aqueous [YCl2(H2O)6]⁺, dodecahedral, singlet
functional: ωB97M-V/SMD//B3LYP-D4 with no outer waters
Y–Cl Wiberg bond index (min): 0.58
largest Wiberg index of any bond between yttrium and chlorine: 0.59
min. Y–O(aqua) Wiberg bond order (WBO): 0.29
highest Wiberg bond index (WBI) between Y and a coordinated water molecule: 0.32